{"formula": "gaseous ZrOF", "case": "name: fluorooxozirconium", "xc": "ωB97X-D3(BJ)", "Zr partial atomic charge (Hirshfeld) [e]": 0.76, "O partial atomic charge (Hirshfeld) [e]": -0.47, "F partial atomic charge (Hirshfeld) [e]": -0.29, "Hirshfeld spin on Zr": 0.99, "Hirshfeld spin on O": 0.00, "Hirshfeld spin on F": 0.01}
{"formula": "gas-phase proton-transfer reaction SnCl₂ + HCOOH → Sn(HCOO)Cl + HCl", "xc": "ωB97M-V//ωB97X-D3(BJ)", "enthalpy change from reactants to products at 298 K [kJ mol⁻¹]": -2.4, "Gibbs free energy change for the reaction at 100 °C and 1 bar [kJ mol⁻¹]": 6.9, "Gibbs free energy change for the reaction at 200 °C and 1 bar [kJ mol⁻¹]": 9.2, "Gibbs free energy change for the reaction at 300 °C and 1 bar [kJ mol⁻¹]": 11.4, "Gibbs free energy change for the reaction at 400 °C and 1 bar [kJ mol⁻¹]": 13.4}
{"formula": "Si (001) (2×1 phase, H-capped elsewhere)", "case": "band of the Ge-Cl stretch of Cl bonded to Ge (one mode per cell) at the reacting site after the step SiH3Cl(g) → SiH3* + Cl* (at the two atoms of one dimer (bare Ge and bare Ge)), 2.4 nm² cell", "xc": "r²SCAN+rVV10", "remark": "the product may have lower forms", "harmonic wavenumber [1/cm]": 375, "ω_harm (D in place of H) [1/cm]": 370}
{"formula": "gas-phase dissociative electron attachment e⁻ + SnH2Et2 → SnHEt2⁻ + H", "xc": "r²SCAN-D4//ωB97X-D3(BJ)", "remark": "not checked against measurements", "0 K thermochemical limit for the reaction [eV]": 1.48}
{"formula": "clean (110) facet of W", "case": "reaction MoCl5 → MoCl4* + Cl* at a full inhibitor layer of methanethiol (bound by MeSH → CH3S* + ½ H2; 8.1 per nm²), less one molecule per cell,, 1.48 nm² cell, gas at 10 Pa", "xc": "transition-state theory on rev-vdW-DF2//r²SCAN+rVV10", "remark": "not checked against measurements; each molecule is taken to wait as the bound ion; the adsorbed precursor is ionized, so this holds only at about one per cell; the reference layer relaxed to a lower form; with estimated vibrations", "log10 of the surface reaction rate constant relative to the adsorbed state, k in s⁻¹, T = 400 °C": 1.6}
{"formula": "an isolated pair of neutral F and V atoms", "case": "lowest electronic state found, spin-unrestricted", "xc": "scalar-relativistic ωB97M-V", "remark": "unlike r2SCAN's", "twice the total spin projection (2S_z) at 0.125 Å": 0.00, "twice the total spin projection (2S_z) at 0.15 Å": 0.00, "twice the total spin projection (2S_z) at 0.5 Å": 2, "twice the total spin projection (2S_z) at 1.3 Å": 2, "twice the total spin projection (2S_z) at 1.4 Å": 2}
{"formula": "the reaction SiCl3CH3* → SiCl2CH3* + Cl* on Si-terminated C49-TiSi2(021) (axes a < c < b)", "xc": "harmonic transition-state theory on r²SCAN+rVV10//rev-vdW-DF2", "remark": "the same calculation in rev-vdW-DF2 missed its lab check on barriers", "log10 of the rate constant of the forward reaction in s⁻¹ at 200 °C": 3.3, "log10 of the rate constant of the forward reaction in s⁻¹ at 300 °C": 4.8, "log10 of the rate constant of the forward reaction in s⁻¹ at 400 °C": 5.8, "base-10 logarithm of the per-site reverse rate constant in s⁻¹ at 300 °C and unit coverages": -5.0, "log10 of the reactive sticking coefficient at 300 °C": -8.3}
{"formula": "SrCu₂As₂", "sg": "I4/mmm", "case": "r2SCAN structure", "xc": "r²SCAN+SOC", "⟨v_F⟩ [×10⁵ m/s]": 5.79}
{"formula": "pristine β-Si₃N₄(0001)", "case": "band of the antisymmetric C-H stretch of CH3 bonded to N (the higher in wavenumber of 2 such; 4 modes per cell) at the reacting site after the step Hf(NEtMe)4 → Hf(NEtMe)3* + NEtMe*, 1.5 nm² cell", "xc": "rev-vdW-DF2", "remark": "not checked against measurements; the product may have lower forms", "I_IR per cell (E ⊥ surface) [km/mol]": 4.6}
{"formula": "gas-phase dissociation SiMe2(OSiMe3)2 → (CH3)2SiOSi(CH3)2OSi(CH3)3 + CH3", "case": "parent molecule: octamethyltrisiloxane", "xc": "PBE0-D3(BJ)//ωB97X-D3(BJ)", "remark": "not checked against measurements", "bond strength (BDE, 0 K) [eV]": 3.85}
{"formula": "amorphous In-Ga-Zn oxide (In:Ga:Zn = 2:1:1)", "case": "O atom (bonded to 3 In; 3.95 Å from the defect) at an O vacancy (charge 0; the missing O was bonded to 3 In and 1 Zn; nearest metals In at 1.8 Å, In at 2.0 Å, Zn at 2.1 Å, In at 2.6 Å and Ga at 3.3 Å)", "xc": "r2SCAN", "remark": "not checked against measurements; a learned potential made the glass; with the core hole its sign may differ", "ΔE_B(O 1s, initial state) with respect to the pristine-film O average [eV]": -0.42, "O 1s BE shift (initial state only, same atom, defective minus pristine) [eV]": 0.00}
{"formula": "a-InGaZnO₄ (cooling rate 3 K/ps)", "case": "O atom (neighbours Ga at 1.88 Å (which has 4 O), In at 2.22 Å (6 O), In at 2.28 Å (5 O), In at 2.31 Å (6 O)), defect-free, quenched sample 2", "xc": "LAK ΔSCF on r²SCAN geometries", "remark": "not checked against measurements; a learned potential made the glass", "oxygen 1s core-level binding energy minus its mean value in the film without defects [eV]": 0.07}